Simulation summary

Task: estimate the r2SCAN+rVV10 result for Zr₂Ni₂Li (P4/mbm).
Answer: electronic DOS in a window of about ±0.4 eV centered on the Fermi energy 0.715 states/eV per atom

Task: estimate the HSE06 result for FeCo₂Ni₅ (Cmmm).
Answer: electronic DOS in a window of about ±0.4 eV centered on the Fermi energy 0.306 states/eV per atom, spin polarization near E_F -27.31 %, highest spin magnetic moment among all atomic sites 3.346 Bohr magnetons and mixing energy relative to Co₃Ni₅ and Fe₃Ni₅ in the Cmmm structure -7.213 meV atom⁻¹

Q: What does HSE06 give for the (110) facet of LaPd₂GeSb (P4/nmm) (4.5-Å-thick slab)?
A: The calculated electronic band gap is 0.00 eV.

Q: What does PBEsol give for K₄CoP₂ (R3̄m)?
A: The volume is 32.3 A^3/atom.

Task: estimate the HSE12s result for the neutral N vacancy (site 1 of 3) in Hf₅TiN₅ (C2/m) (cell size N_atoms = 33).
Answer: electronic DOS in a window of about ±0.4 eV centered on the Fermi energy 0.355 states/eV per atom

Q: What does r2SCAN give for FeCo3Pt2Ni6 (Immm)?
A: The formation energy is -0.09 eV atom⁻¹.

Task: estimate the PBEsol result for the (112̄0) facet of Sc₂ZrO (P6₃/mmc) (6.3-Å-thick slab).
Answer: work function 3.16 eV

Task: estimate the r2SCAN+SOC result for the neutral Ge vacancy (site 9 of 12) in SnGe₁₂Si (R3m) (supercell size: 42 atoms, reference: pure elements) (remark: doubtful).
Answer: formation enthalpy 2.85 eV

Task: estimate the v2-sregTM result for neutral N at an interstitial site in Ba₆RhPd₂Au (R3) (cell size N_atoms = 30).
Answer: electronic DOS in a window of about ±0.4 eV centered on the Fermi energy 0.598 states/eV per atom

Q: What does BEEF-vdW give for C14 ZrV₂?
A: The electronic DOS in a window of about ±0.4 eV centered on the Fermi energy is 1.673 states/eV per atom.

Task: estimate the PBEsol result for the neutral Ti vacancy in Cr₂TiO₄ (C2/c) (cell size N_atoms = 28).
Answer: calculated largest spacing between adjacent energy levels near the Fermi level 0.354 eV and calculated energy of the lowest unoccupied state relative to the highest occupied state 0.354 eV

Task: estimate the HSE06 result for the (112̄0) facet of La₃N₂S (P3̄m1) (7.6-Å-thick slab) (remark: doubtful: it includes the strain energy of another functional's geometry).
Answer: surface energy per unit area 1.04 J/m²

Q: What does r2SCAN give for V₈In (C2/m)?
A: The volume is 14.2 A^3/atom.

Q: What does r2SCAN give for a Ga-on-Cd substitution (next to 3 S and 1 Te) in Mg₃Cd₃STe₅ (P3m1) (site fraction 1/12)?
A: The length of lattice vector a is 4.528 Å, the c lattice constant is 22.10 Å, the average distance from the impurity site to the 4 nearest atoms is 2.656 Å and the lattice volume change on a per-atom basis is -0.160 %.

Task: estimate the LDA result for ZrSnS₃Se (Pmn2₁) (remark: doubtful: it includes the strain energy of another functional's geometry).
Answer: formation energy -0.97 eV atom⁻¹

Task: estimate the r2SCAN result for the (10-11) surface of Ni2H (P-3m1) (9.6 Å film).
Answer: surface energy per unit area 1.68 J/m²

Task: estimate the HSE06 result for the (100) facet of RuPS (P2₁/c) (10.7-Å-thick slab).
Answer: surface energy per unit area 1.39 J/m²

Q: What does r2SCAN give for CsNa₂H₂F (Immm)?
A: The conduction-band effective mass is 0.52 m₀.

Q: What does r2SCAN give for Pd₁₂In₃Sn (P4/mmm)?
A: The electronic DOS in a window of about ±0.4 eV centered on the Fermi energy is 0.670 states/eV per atom.

Q: What does r2SCAN give for the neutral Cu vacancy (12-fold site) in Cu₂Ge (P4/nmm) (cell size N_atoms = 24)?
A: The electronic DOS in a window of about ±0.4 eV centered on the Fermi energy is 0.329 states/eV per atom.

Q: What does r2SCAN give for a Zn-on-Al substitution in In₃GaAl₂Sb₆ (P2) (site fraction 1/4)?
A: The calculated largest spacing between adjacent energy levels near the Fermi level is 0.561 eV and the calculated energy of the lowest unoccupied state relative to the highest occupied state is 0.000 eV.

Q: What does PBEsol give for Ni₃Co (P6₃/mmc)?
A: The single-crystal elastic constant C13 is 138.9 GPa, the single-crystal elastic constant C33 is 418.1 GPa, the single-crystal elastic constant C44 is 66.65 GPa, the highest spin magnetic moment among all atomic sites is 1.757 Bohr magnetons, the Voigt-Reuss-Hill Poisson ratio ν_VRH is 0.326 and the longitudinal sound speed in the polycrystalline material is 6.167 km/s.
Measurements on Ni3Co (Fm-3m) find an ordered moment of 1.9 μB (for Co, neutron diffraction).

Q: What does HSE06 give for the (001) facet of In₂ZrCl₆ (C2/m) (17.2-Å-thick slab)?
A: The electron affinity is 3.82 eV.

Q: What does PBEsol+DMFT give for the (001) facet of NiWO₄ (P2₁/c) (5.0-Å-thick slab)?
A: The largest long-lived d-shell local moment in the paramagnetic state is 1.861 Bohr magnetons and the largest unscreened (instantaneous) d-shell local moment is 1.908 Bohr magnetons.

Q: What does HSE06 give for a Si-on-Ge substitution (site 2 of 2) in ordered Cd₀.₅Zn₀.₅GeAs₂ (I4̄) (site fraction 1/8) (remark: doubtful: it includes the strain energy of another functional's geometry)?
A: The substitutional energy is -0.15 eV.

Q: What does HSE12s give for TiNbCo4Al2 (P-4m2)?
A: The electronic DOS in a window of about ±0.4 eV centered on the Fermi energy is 0.607 states/eV per atom.

Task: estimate the PBEsol result for the (100) facet of Ti₂Ir (I4/mmm) (6.1-Å-thick slab).
Answer: work function 3.85 eV

Task: estimate the HSE06 result for Zn3Cd5S8 (Pm).
Answer: formation energy -0.80 eV atom⁻¹

Task: estimate the r2SCAN+SOC result for an Ag-on-Zn substitution in SrZn₂P₂ (I4/mmm) (site fraction 1/10).
Answer: substitutional energy 1.02 eV

Task: estimate the r2SCAN+rVV10 result for Bi₃SbP₄S₄ (P1).
Answer: conduction-band effective mass 0.24 m₀

Q: What does HSE06 give for Sr2CuO2Br (R-3m)?
A: The calculated minimum vertical band gap is 4.265 eV.

Task: estimate the rVV10 result for the neutral Rh vacancy in TiRhAl₅ (P4/mmm) (cell size N_atoms = 28).
Answer: electronic DOS in a window of about ±0.4 eV centered on the Fermi energy 0.445 states/eV per atom